Simulation summary

Formula & Space group & Theory & Calculated energy gap, corrected for any spin-orbit coupling, minus the depth of the self-trapped electron state below the CBM [eV] \\
\hline
tetragonal Zr3SiO8 & I-42m & derived from HSE06, and from the study of self-trapping (r2SCAN, with the carrier's self-interaction removed), with any spin-orbit correction & 4.27 \\
reidite (ZrSiO4) & I41/a & derived from HSE06, and from the study of self-trapping (r2SCAN, with the carrier's self-interaction removed), with any spin-orbit correction & 4.40 \\
rhombohedral Ba3Mo2O9 & R-3c & derived from HSE06, and from the study of self-trapping (r2SCAN, with the carrier's self-interaction removed), with any spin-orbit correction & 2.86 \\
Rb2SnSi3O9 & P63/m & derived from HSE06, and from the study of self-trapping (r2SCAN, with the carrier's self-interaction removed), with any spin-orbit correction & 3.57 \\
tetragonal magnesium metaniobate (MgNb2O6) & P4_2/mnm & derived from HSE06, and from the study of self-trapping (r2SCAN, with the carrier's self-interaction removed), with any spin-orbit correction & 2.18 \\
MgCdTi2O6 & R3 & derived from HSE06, and from the study of self-trapping (r2SCAN, with the carrier's self-interaction removed), with any spin-orbit correction & 3.55 \\
orthorhombic TiSnO4 & P2_12_12 & derived from HSE06, and from the study of self-trapping (r2SCAN, with the carrier's self-interaction removed), with any spin-orbit correction & 3.22 \\
Sr3WO6 & P21/c & derived from HSE06, and from the study of self-trapping (r2SCAN+rVV10, with the carrier's self-interaction removed), with any spin-orbit correction & 3.20 \\
ferroelectric LiNbO3 & R3c & derived from HSE06, and from the study of self-trapping (r2SCAN, with the carrier's self-interaction removed), with any spin-orbit correction & 4.00 \\
beta-magnesium molybdate & C2/m & derived from HSE06, and from the study of self-trapping (r2SCAN, with the carrier's self-interaction removed), with any spin-orbit correction & 3.16 \\
monoclinic Mg3WO6 & P2_1/c & derived from HSE06, and from the study of self-trapping (r2SCAN+rVV10, with the carrier's self-interaction removed), with any spin-orbit correction & 2.96 \\
trigonal GeSiO4 & P3_121 & derived from HSE06, and from the study of self-trapping (r2SCAN, with the carrier's self-interaction removed), with any spin-orbit correction & 3.81 \\
monoclinic Pb3TiO5 & P2_1 & derived from HSE06, and from the study of self-trapping (r2SCAN, with the carrier's self-interaction removed), with any spin-orbit correction & 2.36 \\
tetragonal LiMgNbO4 & P4_322 & derived from HSE06, and from the study of self-trapping (r2SCAN, with the carrier's self-interaction removed), with any spin-orbit correction & 3.53 \\
tetragonal strontium gallium tantalate (Sr2GaTaO6) & I4/m & derived from HSE06, and from the study of self-trapping (r2SCAN, with the carrier's self-interaction removed), with any spin-orbit correction & 4.06 \\
Mg3MoO6 & R-3 & derived from HSE06, and from the study of self-trapping (r2SCAN, with the carrier's self-interaction removed), with any spin-orbit correction & 2.16 \\